Tin-119 Mössbauer spectra of SnSrS2 [Pmn2_1] was studied in r2SCAN+rVV10, where its isomer shift against CaSnO3 or SnO2 (Sn) equals 3.77 mm/s, its quadrupole splitting (Sn) equals -0.58 mm/s, its field gradient Vzz (Sn) equals 6.78 ×10²¹ V/m² and its field gradient's asymmetry (Sn) equals 0.43.